First-principles data

LAK run on stibivanite (Sb2VO5) [C2/c], ↑↓↑↓ spin stacking of (001) planes finished: largest spin moment on one atom = 1.014 μB
DFT-HSE06 run on monoclinic Al1 Cl4 I2 V1 [C2/m], same cell size and shape as VCrCl4I2 finished: largest spin moment on one atom = 1.871 μB
DFT-HSE06 run on monoclinic Cl6 Mg2 Mn1 [C2/m], ferromagnetically ordered finished: largest spin moment on one atom = 4.568 μB
DFT (LDA) run on tetragonal Mo1 Na3 O4 [I-42m] finished: largest spin moment on one atom = 0.600 μB